DFT results

Task: estimate the DD-PBE0 on HSE06 geometries result for a N_O-N_O pair in rutile GeO2 (charge +1, spin 1/2, about C1 symmetry, nucleus: Ge with 5 O at 1.86 to 1.94 Å and 1 N at 1.96 Å, 2.74 Å from the atom with the most spin) (remark: this charge is never the stable one).
Answer: ⁷³Ge quadrupolar coupling constant 30.9 MHz and net spin within the atom's Voronoi cell 0.015 electrons

Task: estimate the rev-vdW-DF2 result for the reaction Si2H6* → 2 SiH3* on Ni-terminated δ-Ni2Si(100) (axes b < a < c) precovered with 13.4 Si per nm² (1.05 nm² cell) (remark: this method missed its lab check on clean surfaces' barriers; the clean surface was searched harder than the layer; it binds differently on the clean surface).
Answer: difference in gas-referenced transition-state energy between the covered and clean surfaces (covered − clean) 3.02 eV

Q: What does DD-r2SCAN give for a C_Al center in wurtzite AlN (net spin 1 μB at charge +2 and 0 μB at charge +1) (remark: such values missed their lab check)?
A: The vertical emission energy for radiative capture of an electron by the defect in charge state +2 is 4.28 eV and the vertical photoionization energy for hole emission from charge state +2 is 2.37 eV.

Q: What does r2SCAN+rVV10//rev-vdW-DF2 give for the reaction AlH(CH3)2* → Al(CH3)2* + H* on Al-terminated Al3Ti(110) precovered with 8.6 Br per nm² (1.4 nm² cell) (remark: the same calculation in rev-vdW-DF2 missed its lab check on clean surfaces' barriers; the surface itself rearranges; the layer rearranges into a lower form than its reference; an adsorbed state may be short-lived; the layer has a lower arrangement that the search missed; counts from the reactant's rearranged layer; may include a further rebuilding of the surface; a lower path, on which other bonds change too, may exist)?
A: The activation energy (Ea) relative to the adsorbed reactant state is 0.43 eV.

Q: What does PBEsol give for the band of the symmetric Ru-Si stretch of SiH bonded to three Ru (one mode per cell) at the reacting site after the step SiH3(NiPr2) → SiH3* + NiPr2* on clean Ru(0001) surface (1.0 nm² cell) (remark: such values missed their lab check in r2SCAN+rVV10; the product may have lower forms)?
A: The harmonic wavenumber is 405 cm⁻¹.

Task: estimate the r2SCAN result for an In atom (neighbours O at 2.13, 2.15, 2.15 and 2.19 Å; H at 2.01 Å; nearest metal Zn at 3.01 Å; 1.67 Å from the defect) at an O vacancy holding one H (charge -1; as H on metal; the missing O was bonded to 3 In; nearest metals In at 1.7 Å, In at 2.0 Å, In at 2.3 Å, In at 2.9 Å and Zn at 3.4 Å) in a-InZnO (In:Zn = 5:1) (remark: not checked against measurements; a learned potential made the glass; the structure isn't a minimum in HSE06; it may ionize in a larger cell; metals trap two of the electrons, and in HSE06 such forms are almost never as stable as charge +1; without the cell's charged background, about 0.2 eV higher per unit of positive charge; with the core hole its sign may differ).
Answer: initial-state In 1s core-level binding energy shift relative to the In average in the defect-free film 0.69 eV and initial-state In 1s core-level binding energy shift relative to the same atom in the defect-free structure 0.40 eV

Task: estimate the ωB97M-V//r2SCAN+rVV10 result for the reaction Zr* + F* + HI(g) → ZrI* + HF(g) at the added Zr atom (originally bonded to 6 F) on β-ZrF4(100) with one added ZrF4 unit (1.54 nm² cell) (remark: not checked against measurements).
Answer: reaction energy of the ligand uptake step 0.40 eV

Task: estimate the r2SCAN result for a metal with a share of the trapped electrons at interstitial H (charge -1; with two electrons trapped on metals) in amorphous In-Ga-Zn-O (In:Ga:Zn = 2:3:1) (remark: such values missed their lab check, which had only other elements; a learned potential made the glass; some sites may ionize in a larger cell; some sites aren't minima in HSE06; some sites include a lasting rearrangement of the glass; most sites are probably less stable than at charge +1).
Answer: mean magnitude of the ¹¹⁵In quadrupolar coupling constant C_Q over 33 sites where that atom is In 274 MHz, min abs(C_Q) for ¹¹⁵In over 33 sites where that atom is In 123 MHz, magnitude of the ¹¹⁵In NQCC C_Q, highest of 33 In-occupied sites 503 MHz, standard deviation (1σ) of the magnitude of the ¹¹⁵In quadrupolar coupling constant C_Q over 33 In sites 85 MHz, mean absolute nuclear quadrupole coupling constant C_Q of indium-115 across the 7 sites with 3 bonded oxygen neighbours 284 MHz and mean absolute nuclear quadrupole coupling constant C_Q of indium-115 across the 22 sites with 4 bonded oxygen neighbours 276 MHz

Q: What does rev-vdW-DF2//r2SCAN+rVV10 give for hexafluoroacetylacetone (enol) adsorbed on hydroxylated monoclinic HfO2(001), with 7.6 bridging OH per nm² (coverage 0.95 per nm², reacted: split into C5HO2F6 (on Hf) and H (on O), 1 O-H bond opened) (remark: not checked against measurements; other products may be lower)?
A: The adsorption energy with surface reaction, referenced to the gas-phase molecule (exothermic negative) is -1.31 eV.

Q: What does RPBE//rev-vdW-DF2 give for Ir(C2H4)2(O2C5H7) adsorbed on CH3-precovered Ir(111) at 6.2 CH3 nm⁻² (1.61 nm² cell, acac: acetylacetonate) (remark: the same calculation in rev-vdW-DF2 missed its lab check on clean surfaces)?
A: The adsorbate binding energy (negative = attractive) is 0.35 eV.

Task: estimate the r2SCAN+rVV10 result for the etch step (*O)2HfF2 + HF(g) → (*O)HfF3 + *OH (HF breaking the Hf-O back bond; once the site has reacted with 1 HF; Hf in place of the reacting Si atom; the site also has a dative bond to *OH) on α-cristobalite SiO2(101) surface with 4.9 single silanols/nm² (1.63 nm² cell) (remark: the path runs on past a lower adduct).
Answer: Δμz per cell (surface with adsorbed products − initial surface, z pointing out of the surface) 0.07 e Å

Q: What does HSE06 give for a Ni_Y center in cubic Y2O3 (No. 206) (charge -2, spin 1/2, on the Y site with 6 O at a mean 2.28 Å, about C1 symmetry, nucleus: Ni with 3 O at 2.01 to 2.06 Å, part of the defect and with the most spin) (remark: transition-metal guests' couplings missed their lab check; the orbital term is left out, and may be large)?
A: The ⁶¹Ni anisotropic hyperfine coupling (A∥ − A_iso)/2 is 73.5 MHz.